Calculated properties

fcc Ag, platinum-vacancy complex (PtAg–VAg), in the lowest form on its migration path by RPBE (remark: a rival form or path lies close; the same calculation in PBEsol missed its lab check) -> V_rel -8.7 Å³
rutile TiO2 in P42/mnm, manganese substitutional on titanium (MnTi), charge -1, spin 2, about D2h symmetry by DD-PBE0 on HSE06 geometries -> total spin population on the Mn atoms 3.65 electrons, total spin population on the O atoms 0.12 electrons, total spin population on the Ti atoms 0.22 electrons
surface-chlorinated α-Al2O3(0001) with terminal Cl and bridging OH coverages of 5.1 and 5.1 nm⁻², respectively, etch step *AlCl + HF(g) → *AlCl-F + H (on 1 O) (HF splitting its H-F bond), 1.37 nm² cell by HSE06-D3(BJ)//r2SCAN+rVV10 (remark: the saddle may be that of another motion) -> theoretical E_g of the thin slab at the TS, surface states included 6.60 eV
BeSe in F-43m, (111) face, 20.9 Å slab, relaxed in the 1×1 cell, cut between atomic planes 2.24 Å apart, with Be outermost on one side and Se on the other, on the side cut with Be outermost, for the Se atom 0.29 Å below the outermost atom by DFT (r2SCAN) (remark: may depend on the slab's thickness) -> atomic displacement along the outward surface normal from the bulk-truncated position 0.09 Å, in-plane shift Δr_∥ from the bulk lattice site 0.00 Å, Bader effective charge Q -1.78 e, shortest selenium-beryllium distance 2.129 Å, site-resolved magnetic moment 0.02 Bohr magnetons
α-cristobalite SiO2(101) surface with 2.4 OSi(CH3)3 and 2.4 OH groups per nm², C atom (in a molecule with no bond to the surface; bonded to 4 C) of intact adsorbed tBuCOOH, coverage 0.61 per nm² by PBEsol ΔSCF on r2SCAN+rVV10 geometries (remark: its lab check passed, but had no case like this; one of several forms of this termination; at best metastable, as a reacted form is lower) -> C 1s core-level binding energy (CLBE, from the surface's pre-adsorption vacuum level, aligned to one measured peak) 290.60 eV
polar Pca2₁ HfO2 with cation-site fractions of 6.25% Sr and 12.5% Nb, stress-free, one quasi-random Hf26Nb4Sr2O64 cell, uniform polarization reversal with the polar and spacer layers swapping roles by r2SCAN+rVV10 -> mean anion displacement relative to the cations 0.542 Å, effective charge per anion over the polarisation reversal path -1.98 e
(OH + H)/Si(100)-(2×1) (one pair per dimer, all OH on one side of the row), N atom (in C12H31MoN4; bonded to C and Mo; one of 2 alike) of reacted Mo(NtBu)2(NMe2)2 (turned into C12H31MoN4 (with H from the slab, on O)), coverage 0.42 per nm² by r2SCAN ΔSCF on r2SCAN+rVV10 geometries (remark: not checked against measurements; the surface is metastable, as it has a lower form; other products may be lower; less sure, as electrons probably drifted into a level that the hole pulls down) -> core-level N 1s binding-energy shift (relative to N bonded to C and Mo in gaseous Mo(NtBu)2(NMe2)2) -0.42 eV, final-state (screening) part of the N 1s shift (relative to N bonded to C and Mo in gaseous Mo(NtBu)2(NMe2)2) -1.07 eV
single Sn adatom on Mo(110)-(2×1)-O with 0.5 ML of O in threefold hollow sites, unreacted with the surface by DFT (PBEsol) (remark: the same calculation in r2SCAN+rVV10 missed its lab check; the program warned about an electronic state) -> adatom binding energy E_b, free-atom reference (positive = bound) 3.69 eV
amorphous InGaZnO4 with a low mass density of 5.24 g cm⁻³, O atom (bonded to 1 In, 2 Ga and 1 Zn; 2.88 Å from the defect) at an O vacancy holding one H (charge -1; as H on metal; the missing O was bonded to 2 In and 1 Zn; nearest metals In at 1.5 Å, In at 1.8 Å, Zn at 2.1 Å, Ga at 3.3 Å and Zn at 3.5 Å) by DFT (r2SCAN) (remark: not checked against measurements; a learned potential made the glass; it may ionize in a larger cell; metals trap two of the electrons, and in HSE06 such forms are almost never as stable as charge +1; without the cell's charged background, about 0.2 eV higher per unit of positive charge; with the core hole its sign may differ) -> initial-state O 1s core-level binding energy shift relative to the O average in the defect-free film -0.42 eV, O 1s binding energy shift without final-state effects, relative to the same atom in the absence of the defect -0.21 eV
surface-fluorinated monoclinic HfO2(-111) (F coverage: 18.3 atoms/nm²), reaction HfBr2* + F* + HBr(g) → HfBr3* + HF(g) at a top Hf atom (originally bonded to 6 F; already out on the surface, 6.3 Å from its lattice site), in a rebuilt form of the surface, 1.31 nm² cell by HSE06-D3(BJ)//r2SCAN+rVV10 (remark: not checked against measurements; the surface has many rebuilt forms, and lower ones may exist; the surface is metastable, as it has a lower form) -> reaction energy of the ligand's uptake 0.13 eV
the reaction Mo(cyclo[CCHCHCHCHCH])(C6H6)* → Mo(C6H6)* + cyclo[CCHCHCHCHCH]* on Mo/N-terminated β-Mo2N(001) by harmonic transition-state theory on rev-vdW-DF2 (remark: this method missed its lab check on barriers; an adsorbate's ring lies on the surface, and has nearly left its metal; a much lower path may exist) -> lg(k_fwd/s⁻¹) at 200 °C -6.1, lg(k_fwd/s⁻¹) at 300 °C -2.8, lg(k_fwd/s⁻¹) at 400 °C -0.5
Al substituting for Ni at the (111) twin boundary in MnP-type NiSi, 0.88 solute atoms per nm² by DFT (r2SCAN) (remark: not checked against measurements) -> segregation energy relative to the equivalent site in bulk NiSi (negative if bound), most stable site -1.33 eV
initial complex of Ni(CH3)Cl with Al(CH3)3 on the gas-phase ligand-exchange pathway to Ni(CH3)2 + Al(CH3)2Cl, triplet by ωB97X-D3(BJ) -> Al–Cl separation for the bond created by the reaction 4.38 Å, Al–Cl Mayer BO (bond made in the reaction) 0.00
clean MgO(100), Si atom (bonded to 2 H and 2 N, and to O of the surface) of intact adsorbed SiH2(NEt2)2, coverage 0.57 per nm² by HSE06 ΔSCF on r2SCAN+rVV10 geometries (remark: its lab check passed, but had no case like this) -> Si 2p3/2 core-level binding energy (CLBE, from the surface's pre-adsorption vacuum level, aligned to one measured peak) 105.34 eV
gaseous GeMe(NH2)3, name: triamino(methyl)germane by G0W0@ωB97X-D3(BJ)//ωB97X-D3(BJ) -> negative of the energy of occupied level 1 relative to vacuum, counted from the highest, degenerate levels grouped 9.3 eV, negative of the energy of occupied level 2 relative to vacuum, counted from the highest, degenerate levels grouped 9.6 eV, negative of the energy of occupied level 3 relative to vacuum, counted from the highest, degenerate levels grouped 10.6 eV, negative of the energy of occupied level 4 relative to vacuum, counted from the highest, degenerate levels grouped 11.7 eV, negative of the energy of occupied level 5 relative to vacuum, counted from the highest, degenerate levels grouped 12.9 eV, negative of the energy of occupied level 6 relative to vacuum, counted from the highest, degenerate levels grouped 13.4 eV
a (001) superlattice of rock-salt MgO and ZnO, 2 and 1 cation planes in turn, stress-free, space group I4/mmm, pseudocubic axes a ≤ b by PBEsol on r2SCAN+rVV10 geometries (remark: this method missed its lab check) -> ε_∞,aa 3.85, high-frequency dielectric constant along b 3.85, optical-frequency dielectric constant for E ∥ c 3.75
Sc in place of one Rh atom 3.7 Å below the Rh(100) surface by rev-vdW-DF2 (remark: this method missed its lab check on pure metals) -> Sc-for-Rh substitution energy vs. solid scandium and rhodium -1.93 eV
bare Ta(110), reaction CoCp(CO)2 → Co(C5H5)(CO)* + CO* (dissociative adsorption), 1.23 nm² cell by r2SCAN+rVV10 -> ZPE correction to the adsorption energy of the unreacted adsorbed state -0.05 eV, zero-point energy correction to the reaction energy from the separated reactants to the product -0.06 eV
aqueous reaction H3PO4 + H8O7Si5 (SMILES O[Si]12O[SiH2]O[SiH](O[SiH2]O1)O[SiH2]O2) → H2O + H9O10PSi5 (SMILES O=P(O)(O)O[Si]12O[SiH2]O[SiH](O[SiH2]O1)O[SiH2]O2), undissociated molecules at 1 mol/L in pure water, no explicit solvent by DLPNO-CCSD(T)/CBS//B3LYP-D4 plus ωB97M-V/SMD solvation (remark: checked against only a few measurements) -> ΔG of reaction (25 °C) 14.9 kJ mol⁻¹
hexagonal La2O3 in P-3m1, nickel substitutional on lanthanum (NiLa), net spin 2 μB at charge -1 and 1 μB at charge -2, in a metastable form at charge -1 by DD-r2SCAN (remark: it has rearranged away from the named sites; such values missed their lab check) -> PL FWHM (0 K, electron capture, initial charge -1) 0.47 eV
amorphous HfO2 on monolayer WS2, O atom (bonded to 1 H at 0.96 Å and 2 Hf at 2.09 to 2.26 Å; bonded to the added H; 1.3 Å into the amorphous HfO2 from the interface) at interstitial H (charge +1; 0.5 Å into the amorphous HfO2 from the interface) in a stack by PBEsol ΔSCF on HSE06+D3(BJ) geometries (remark: atoms' shifts narrowly missed their lab check; one small model of the interface) -> O 1s core-level shift relative to the same atom in the defect-free structure 2.17 eV, initial-state term of ΔE_B(O 1s) relative to the same atom in the defect-free model 1.41 eV, final-state contribution to the O 1s core-level shift relative to the same atom without the defect 0.76 eV
holmium-doped Hf0.5Zr0.5O2 in the polar Pca2_1 phase, Ho on 12.5% of cation sites with compensating V_O on 3.12% of O sites, stress-free, one quasi-random Hf14Zr14Ho4O62 cell, single domain, axis 1 the long one and 3 along the polarization as counted from fluorite by r2SCAN+rVV10 -> clamped-ion elastic stiffness constant c33 424 GPa
amorphous Al2O3 with an amorphous ZrO2 overlayer, O atom (bonded to 3 Zr at 2.06 to 2.11 Å; 3.5 Å from the defect's centre; 4.9 Å into the amorphous ZrO2 from the interface) at interstitial H (charge +1; 5.1 Å into the amorphous ZrO2 from the interface) in a stack by HSE06 ΔSCF (remark: atoms' shifts narrowly missed their lab check; one small model of the interface; includes a wider rearrangement of the stack) -> O 1s core-level shift relative to the same atom in the defect-free structure 0.05 eV
bare (111)-oriented aluminum surface, surface Al atom (bonded to 8 Al, and to Pt of the adsorbate; level with the adsorbate-free surface's top heavy atom) beside reacted Pt(MeCp)Me3 (split into C3H9Pt (on Al) and C6H7 (on Al)), coverage 0.91 per nm² by r2SCAN ΔSCF on r2SCAN+rVV10 geometries (remark: its lab check passed, but had no case like this; other products may be lower) -> binding energy of the Al 2p3/2 photoemission line (zero at the Fermi level, calibrated using one measured line) 72.79 eV, Al 2p3/2 core-level shift with respect to the substrate line 0.14 eV, Al 2p3/2 CLS in the initial-state approximation, relative to the substrate peak 0.18 eV, Al 2p3/2 XPS shift due to final-state effects, measured from the substrate's own peak -0.04 eV